DFT results

## FrAuS in Cmcm
r²SCAN+D3(BJ)-ATM results
min. optical phonon freq. at Γ (imag. as negative): 25.67 cm^-1
mean high-frequency relative permittivity: 4.322
long-wavelength index of refraction (isotropic average): 2.079

## C40 CrSi2 in P6222, +3% uniaxial strain along [11-20]
PBEsol results
min. optical phonon freq. at Γ (imag. as negative): 200.7 cm^-1

## B$_{6}$P$_{2}$AsSb$_{3}$ in P3m1, -0.8% biaxial strain in the (10-10) plane
PBEsol results
remark: without LO-TO splitting
top zone-centre optical mode: 762 cm^-1

## LaPdZnGe$_{2}$ in I$\bar{4}$m2, +1% biaxial strain in the (110) plane
PET-MAD-S 1.6 (machine-learned potential) results
remark: without LO-TO splitting
top zone-centre optical mode: 208 cm^-1

## CMo2 in P-3m1
PBEsol results
min. optical phonon freq. at Γ (imag. as negative): 200.9 cm^-1

## Li2Ba2ZrS5 in C2/m
BEEF-vdW results
mean atomic volume: 23.7 Å³/atom

## FePtCu$_{2}$ in P4mm
PBEsol results
DOS within ~0.2 eV of E$_{F}$: 0.610 states/eV per atom
mean Fermi speed: 4.497 10⁵ m/s
spin polarization around the Fermi energy: -39.03 %
VRH shear modulus G: 79.46 GPa
aggregate Young's modulus Y (VRH): 209.6 GPa
single-crystal elastic constant C11: 322.3 GPa

## IrNiCu in I4mm, at 5 GPa
PET-OMat-S (machine-learned potential) results
remark: without LO-TO splitting
top zone-centre optical mode: 266 cm^-1

## TiSn3O8 in C222
PBEsol results
mean atomic volume: 13.2 Å³/atom

## TiZrHfS6 in No. 156
rVV10 results
min. optical phonon freq. at Γ (imag. as negative): -83.29 cm^-1

## NaH$_{3}$N$_{3}$C$_{3}$O$_{3}$Cl in R3m, -2.25% biaxial strain in the (0001) plane
r2SCAN results
min. optical phonon freq. at Γ (imag. as negative): 33.62 cm^-1
mean high-frequency relative permittivity: 2.309
long-wavelength index of refraction (isotropic average): 1.520
double refraction (n$_{e}$ − n$_{o}$): -0.236

## NbRu$_{5}$ in P$\bar{6}$2m
LAK results
mean atomic volume: 14.9 Å³/atom